{"formula": "rhombohedral antimony", "sg": "R3̄m", "xc": "r2SCAN meta-GGA", "isotropically averaged Drude plasma energy [eV]": 2.359, "ab-plane unscreened plasma frequency [eV]": 2.673, "ħω_p,c [eV]": 1.550, "⟨ρλ⟩ (orientational average) [10⁻¹⁶ Ω m²]": 81.10, "bulk resistivity × MFP, basal plane [10⁻¹⁶ Ω m²]": 64.16, "ρλ figure of merit for c-axis transport [10⁻¹⁶ Ω m²]": 171.8}